Within hybrid DFT (HSE06), the arsenic–oxygen complex (AsSi–OC) in 4H-silicon carbide (4H polytype, charge +2, spin 1/2, on the hexagonal site of C and the quasi-cubic site of Si, about Cs symmetry, nucleus: C with 3 Si at 1.89 to 1.90 Å and 1 As at 1.90 Å, 1.9 Å from the atom with the most spin) is found to have an isotropic ¹³C hyperfine coupling a of 9.47 MHz, an axial ¹³C hyperfine coupling b (A∥ = a + 2b) of 8.67 MHz, a net spin on the atom (in its Voronoi cell) of 0.077 electrons, a net s spin on the atom (in its PAW sphere) of 0.003 electrons and a net p spin on the atom (in its PAW sphere) of 0.039 electrons.

Substitutional fluorine (FC) in diamond (carbon) (charge +2, spin 1/2, about C3v symmetry, nucleus: C with 1 F at 1.46 Å and 3 C at 1.51 Å, 2.93 Å from the atom with the most spin) was studied in hybrid DFT (HSE06), where its isotropic ¹³C hyperfine coupling a equals 7.80 MHz, its axial ¹³C hyperfine coupling b (A∥ = a + 2b) equals 5.58 MHz, its net spin on the atom (in its Voronoi cell) equals 0.042 electrons, its net s spin on the atom (in its PAW sphere) equals 0.002 electrons and its net p spin on the atom (in its PAW sphere) equals 0.028 electrons.